Computed values

At the MACE-MPA-0 (machine-learned potential) level, Li2LaSn (space group Fm-3m, #225) shows a ΔE_f of -0.49 eV per atom.

According to PBE, CoIr2Si6 (space group P-3m1) (remark: doubtful: it includes the strain energy of another functional's geometry) has a ΔE_f of -0.46 eV per atom.

According to r2SCAN+D3(BJ), 15R-ZnS has a ΔE_f of -1.03 eV per atom. When ZnS (sphalerite, F-43m) is measured, the formation enthalpy is -206 kJ/mol (298 K).

At the LDA level, LaZn3PAs2 (space group P-6m2, #187) shows a ΔE_f of -0.22 eV per atom.

At the PBEsol level, ordered Ba0.5Sr0.5PtAs (space group P-3m1, #164) shows a ΔE_f of -0.98 eV per atom.

At the SevenNet-l3i5 (machine-learned potential) level, ZnAg2Ge (space group Fm-3m, #225) shows a ΔE_f of 0.11 eV per atom.

At the PBEsol level, Ga4AsPN2 (space group P-42m, #111) shows a ΔE_f of -0.21 eV per atom.

At the MACE-MPA-0 (machine-learned potential) level, Ga5Al2P2As5 (space group R3m, #160) shows a ΔE_f of -0.41 eV per atom.

At the PBE+D2 level, Co3Pd2Ni3 (space group Pm, #6) (remark: doubtful: it includes the strain energy of another functional's geometry) shows a ΔE_f of 0.10 eV per atom.

According to PBEsol, MnGa4 (space group Im-3m) has a ΔE_f of -0.21 eV per atom.

At the r2SCAN level, Hf2Ti5IrSi8 (space group Pm) shows a ΔE_f of -0.72 eV per atom.

At the RPBE level, HfTiVN3 (space group P3m1) shows a ΔE_f of -1.50 eV per atom.